Simulation summary

At the BEEF-vdW level, Mg2NiS3O (space group #38) shows a mean atomic volume of 16.5 Å³ per atom.
According to r2SCAN, Ti3Pt2Ni intermetallic (space group #11) (remark: doubtful: it relaxed to a cell whose proportions differ from the given one's by over 8%) has a mean atomic volume of 15.2 Å³ per atom.
According to SCAN+rVV10, the potassium cadmium phosphide K4CdP2 (space group #166) has a mean atomic volume of 35.2 Å³ per atom.
According to PBEsol, FeCo4Ni8 intermetallic (space group #12) has a mean atomic volume of 10.5 Å³ per atom.
At the PET-OMAD-S (machine-learned potential) level, HfTi2N2 (space group Immm) shows a mean atomic volume of 12.0 Å³ per atom.
At the r2SCAN level, Ni2Sn intermetallic (space group #194) shows a mean atomic volume of 13.6 Å³ per atom.
At the SevenNet-0 (machine-learned potential) level, ScHfIrCu intermetallic (space group #216) shows a mean atomic volume of 17.2 Å³ per atom.
According to PBEsol, Cs2TeO4 (cesium tellurate) (space group #139) has a mean atomic volume of 18.0 Å³ per atom.
According to MACE-MPA-0 (machine-learned potential), Zn2Ga3AlIn2 intermetallic (space group #12) has a mean atomic volume of 19.8 Å³ per atom.
At the PBEsol level, NbTi2SiC4 (space group #156) shows a mean atomic volume of 12.4 Å³ per atom.
At the MACE-MPA-0 (machine-learned potential) level, the magnesium zirconium titanium oxide Mg4ZrTi3O12 (space group #2) shows a mean atomic volume of 10.6 Å³ per atom.
According to PBEsol, Be2Cd2SnPb3As8 (space group #5) has a mean atomic volume of 25.8 Å³ per atom.